Calculations on Fe2ZnAl [I4/mmm] with r²SCAN yield a ΔH_f of -0.1 eV/atom.
With r²SCAN, we obtain for MnFeB [C2/m] a ΔH_f of -0.2 eV/atom.
With r²SCAN, we obtain for CaRhGa2 [Cmcm] a ΔH_f of -0.7 eV/atom.
Calculations on LiMnF4 [P2_1/c] with HSE yield a ΔH_f of -2.9 eV/atom.
With r2SCAN+rVV10, we obtain for AgGa4P3Se2 [P1] a ΔH_f of -0.5 eV/atom.
With r2SCAN+rVV10, we obtain for Ag2ZnSb [P-3m1] a ΔH_f of 0.1 eV/atom.
Calculations on Zn3HfPN5 [P21] with r2SCAN+rVV10 yield a ΔH_f of -0.8 eV/atom.
Calculations on CsMgMnSb2 [P4_2/mmc] with r²SCAN yield a ΔH_f of -0.5 eV/atom.
Calculations on ZrMoGa3 [Cmmm] with r²SCAN yield a ΔH_f of -0.3 eV/atom.
Calculations on TiFe2Ni4Zn2Al3 [P-3m1] with r²SCAN yield a ΔH_f of -0.4 eV/atom.
With r2SCAN+U, we obtain for CoGa2O5 [P-1] a ΔH_f of -1.6 eV/atom.
Calculations on VNiSi [Pnma] with r²SCAN yield a ΔH_f of -0.6 eV/atom.
Calculations on NiFeAl2S5 [P2/m] with r2SCAN+rVV10 yield a ΔH_f of -0.9 eV/atom.
Calculations on ZrRuO4 [Cmmm] with r²SCAN yield a ΔH_f of -2.4 eV/atom.
Calculations on Al2WO5 [P-1] with r²SCAN yield a ΔH_f of -2.8 eV/atom.
With HSE, we obtain for BiVTcO6 [P1] a ΔH_f of -1.7 eV/atom.
Calculations on Ba2NiRuTe6 [P2_1/m] with r²SCAN yield a ΔH_f of -0.8 eV/atom.
With r²SCAN, we obtain for Y6O8(O2) [C2/m] a ΔH_f of -3.6 eV/atom.
With r2SCAN+rVV10, we obtain for ScSb3S6 [C2/m] a ΔH_f of -0.7 eV/atom.
With r²SCAN, we obtain for SrZnTe2 [Pmn2_1] a ΔH_f of -1.3 eV/atom.
Calculations on LaBi2ScO6 [P-1] with r2SCAN+rVV10 yield a ΔH_f of -2.6 eV/atom.
With r2SCAN+rVV10, we obtain for Sc2ZrO5 [P1] (NM calculation) a ΔH_f of -3.8 eV/atom.
Calculations on SrAgAuGe [Cmcm] with r²SCAN yield a ΔH_f of -0.5 eV/atom.
Calculations on IrSiO4 [Cmcm] with r²SCAN yield a ΔH_f of -1.7 eV/atom.